HISS run on Si dangling bond (backed by three Si) with B in place of the Si near the interface of nitrided SiO2 on Si(001), at a depth of 1.4 Å in the Si from interface 1 (remark: one site in one model; not checked against measurements) finished: passivation reaction energy (negative if exothermic) exchanging atoms with α-rhombohedral B and Si (Fermi level at mid-gap of Si) = 0.61 eV
HSE run on a Si dangling bond (backed by two Si and one Ge) with B in place of the Si near the interface of SiO2 on Si0.5Ge0.5(001) strained to Si, 0.8 Å into the Si0.5Ge0.5 from interface 2 (remark: one site in one model; not checked against measurements) finished: passivation reaction energy (negative if exothermic) exchanging atoms with α-rhombohedral B and Si (Fermi level at mid-gap of Si0.5Ge0.5) = 0.74 eV